Simulation summary

optB88-vdW//rev-vdW-DF2 run on SiBrI_ads → SiBr_ads + I_ads on silicon-terminated TiSi2(111) with the C54 structure (remark: the same calculation in rev-vdW-DF2 missed its lab check; no saddle, as the path falls straight to the products) finished: energy of the proposed path's top above the adsorbed reactant = 0.23 eV
HSE06 run on wurtzite AlN in P63mc, Ga on Al's site next to Ge on Al's site, charge 0, spin 1/2, about Cs symmetry, nucleus: Ge with 4 N at 1.96 to 1.99 Å, part of the defect and with the most spin (remark: this charge is never the stable one; the isotropic part lacks core polarization) finished: principal ⁷³Ge hyperfine value (smallest in size) = -540 MHz, principal ⁷³Ge hyperfine value (middle in size) = -540 MHz, principal ⁷³Ge hyperfine value (largest in size) = -566 MHz
PBEsol ΔSCF on r²SCAN geometries run on monoclinic hafnium(IV) oxide in P21/c, La–Sn defect pair (La_Hf–Sn_Hf), charge -1, atom: O with 3 Hf at 2.04 to 2.16 Å, 2.7 Å from the defect (remark: such values missed their lab check) finished: core-level O 1s binding-energy shift (relative to the same site in the perfect crystal) = -0.86 eV, core-level O 1s binding-energy shift (relative to the mean over O's sites in the perfect crystal) = -0.62 eV
rev-vdW-DF2 run on AlH(CH3) adsorbed on Al-terminated θ-CuAl2(001) precovered with 2.2 Me-amd per nm², 1.83 nm² cell, Me-amd: N,N'-dimethylacetamidinate (remark: the layer has a lower arrangement that the search missed) finished: shortest bond from adsorbate Al to surface Al = 2.59 Å, shortest bond from adsorbate H to surface Al = 1.76 Å, Al-C bond length within the adsorbate = 2.00 Å, C-H bond length within the adsorbate = 1.10 Å, Al-H bond length within the adsorbate = 1.76 Å
HSE06 run on cubic gallium monoarsenide, Ga-site Pd, net spin moment: 3 μB for charge 0, 2 μB for charge -1 (remark: the spin is unsure; from an extrapolated curve; such barriers missed their lab check, and real ones can be far lower) finished: classical capture barrier from the configuration-coordinate curves (electron capture at charge 0) = 0.86 eV, classical capture barrier from the configuration-coordinate curves (hole capture at charge -1) = 0.26 eV
r²SCAN+rVV10 run on unpassivated hexagonal La2O3(0001), etch step CHF3(g) → CHF2 (on 1 La and 1 O) + F (on 3 La), with the surface's La-O formed (CHF3 breaking its C-F bond), lateral cell size: 1.20 nm² finished: highest occupied level of the slab (before the step, relative to vacuum) = -5.80 eV, lowest unoccupied level of the slab (before the step, relative to vacuum) = -1.34 eV, change in the cell's outward dipole (at the transition state, from the surface before the step) = 0.08 e Å
ωB97M-V//ωB97X-D3(BJ) run on gas-phase dissociative ionization e⁻ + MgCp(NHtBu) → Mg(NHtBu)⁺ (rearranged) + Cp + 2 e⁻ (remark: not checked against measurements) finished: thermochemical threshold energy at 0 K = 10.18 eV
PBEsol on r²SCAN geometries run on interstitial K in amorphous Ta40W35Si25, initially placed in the largest voids and relaxed, averaged over sites (remark: not checked against measurements; a learned potential made the glass) finished: solution energy (against bulk K) = 5.76 eV
r²SCAN molecular dynamics run on Si0.5Ge0.5(100) (2×1), H-capped on every dimer atom, with 4.9 nm⁻² of the H exchanged for F, recoil ejection of F from the surface, PKA: outermost F with 1 F–Si bond to the surface, E_PKA = 5.167 eV, direction: outward normal, cell: 1.22 nm², temperature: 0 K, one trajectory (remark: may be off, as the trajectory didn't conserve energy well) finished: gain in potential energy (at 7.72 fs) = 1.08 eV, gain in potential energy (at 16.59 fs) = 2.27 eV, gain in potential energy (at 48.09 fs) = 3.23 eV, gain in potential energy (at 67.59 fs) = 3.40 eV, gain in potential energy (at 193.59 fs) = 3.97 eV
PBEsol run on pristine Ir(111) slab, band of the rock of CH3 bonded to Si (the highest in wavenumber of 3 such; 3 modes per cell) at the reacting site before the step SiMe3* → SiMe2* + Me* (earlier: SiMe3(NMe2) dissociates at its bond to NMe2), slab model with a cell area of 1.0 nm² (remark: such values missed their lab check in r2SCAN+rVV10) finished: harmonic wavenumber (intensity-weighted mean) = 787 cm-1
r²SCAN on HSE06 geometries run on beta-Ga2O3 in C2/m, Cl on O's site next to Fe on Ga's site, charge +1, spin 5/2, on the O site with 3 Ga at a mean 1.91 Å and the Ga site with 6 O at a mean 2.00 Å, about C1 symmetry, nucleus: O with 3 Ga at 1.88 to 2.09 Å and 1 Fe at 2.06 Å, 2.06 Å from the atom with the most spin (remark: in a test radical the isotropic part was over 25% off the all-electron value) finished: isotropic ¹⁷O hyperfine coupling a = -11.7 MHz, axial ¹⁷O hyperfine coupling b (A∥ = a + 2b) = -3.21 MHz
r²SCAN+rVV10 + harmonic transition-state theory on rescaled r²SCAN geometries and vibrations run on dinickel silicide in Pnma, interstitial P (P_i) diffusion, kick-out configuration with P in place of Si at the energy minimum, transport along the fastest axis [010], 1 bar P2 atmosphere, hypothetical dilute solution with no compound forming (remark: not checked against measurements; the lowest interstitial has a host atom off its site, which may take a high barrier to reach; in the undisturbed crystal it would dissolve less, bind to vacancies more strongly and perhaps move faster; the small cell strains the saddle, raising its energy; reaching this path from the most stable site may cost more) finished: log10 of the permeability in atoms/(m s) (100 °C) = -24.7, log10 of the permeability in atoms/(m s) (400 °C) = -5.9, log10 of the permeability in atoms/(m s) (800 °C) = 2.9